| Crystal | Symmetry | System | Method | Average isomer shift relative to InSb [mm/s] |
|---|---|---|---|---|
| AlKSb₄ | Pnma | 121Sb Mössbauer parameters | r²SCAN+rVV10 | -1.05 |
| Ca3Sb4 | Cmcm | 121Sb Mössbauer spectrum | r²SCAN+rVV10 | -0.90 |
| OSb₂Te₂ | C2/m | 121Sb Mössbauer parameters | r²SCAN+rVV10 | -5.11 |
| triclinic S₂SbTl | - | 121Sb Mössbauer parameters | r²SCAN+rVV10 | -4.26 |
| AgLa₂Pd₄Sb₃ | P4̄m2 | 121Sb Mössbauer parameters | DFT (r2SCAN) | 1.76 |
| Sb₂ScYZr₂ | I4mm | 121Sb Mössbauer parameters | DFT (r2SCAN) | 2.09 |
| Li₂NaS₆Sb₃ | C2/m | 121Sb Mössbauer parameters | DFT (r2SCAN) | -8.35 |
| CuPdSb₂Sr₂ | P6̄m2 | 121Sb Mössbauer parameters | r²SCAN+rVV10 | 1.79 |
| Li₂Pt₃Sb₂ | R3m | 121Sb Mössbauer parameters | DFT (r2SCAN) | 1.54 |
| IrNi₃Sb₈ | P2/m | 121Sb Mössbauer parameters | DFT (r2SCAN) | -0.58 |
| CmSb₃S₆ | P2₁/m | 121Sb Mössbauer parameters | r²SCAN+rVV10 | -5.84 |
| O₇Sb₃ | Imma | 121Sb Mössbauer parameters | DFT (r2SCAN) | 4.34 |
| MgSb₂ | Immm | 121Sb Mössbauer parameters | r²SCAN+rVV10 | -1.81 |
| S₁₂Sb₅Ta₂ | C2/m | 121Sb Mössbauer parameters | r²SCAN+rVV10 | -6.47 |
| YAg2Sb2 | Cmcm | 121Sb Mössbauer spectrum | DFT (r2SCAN) | -0.19 |
| FeSb₅Ti₁₀ | I422 | 121Sb Mössbauer parameters | DFT (r2SCAN) | 2.34 |
| Sb₂Se₃ | P2₁/c | 121Sb Mössbauer parameters | r²SCAN+rVV10 | -4.80 |
| Pt₂Sb₂ScY | Pm | 121Sb Mössbauer parameters | DFT (r2SCAN) | 1.72 |
| OSb₂Sr₃ | Cmcm | 121Sb Mössbauer parameters | r²SCAN+rVV10 | -0.21 |
| Gd₃O₁₂Sb₅ | I4̄3m | 121Sb Mössbauer parameters | DFT (r2SCAN) | -2.86 |
| Ca₂PtRh₄Sb₃ | P4̄m2 | 121Sb Mössbauer parameters | DFT (r2SCAN) | 1.76 |
| NdPdSb2 | P4/nmm | 121Sb Mössbauer spectrum | DFT (r2SCAN) | -0.14 |
| Ba₂Sb₃ | Immm | 121Sb Mössbauer parameters | r²SCAN+rVV10 | -1.31 |
| Ca₃GaNa₃Sb₄ | P6₃mc | 121Sb Mössbauer parameters | r²SCAN+rVV10 | 1.16 |
| NiPdSb₂Sr | P4/nmm | 121Sb Mössbauer parameters | DFT (r2SCAN) | 0.45 |
| BaCuRhSb₂ | P4/nmm | 121Sb Mössbauer parameters | DFT (r2SCAN) | 0.95 |
| Al₂CrLi₂O₈Sb | Cm | 121Sb Mössbauer parameters | DFT (r2SCAN) | 7.70 |
| Rb2BaInSb2 | Pmc21 | 121Sb Mössbauer spectrum | r²SCAN+rVV10 | 0.28 |
| Pt₄Sb₄Sr₃ | Immm | 121Sb Mössbauer parameters | r²SCAN+rVV10 | 0.75 |
| AsSb₃Te₃ | R3̄m | 121Sb Mössbauer parameters | r²SCAN+rVV10 | -5.08 |
| Li2SbPO2F6 | P1 | 121Sb Mössbauer spectrum | DFT (r2SCAN) | -5.92 |
| Nd₃Pd₆Sb₅ | Pmmn | 121Sb Mössbauer parameters | DFT (r2SCAN) | 1.33 |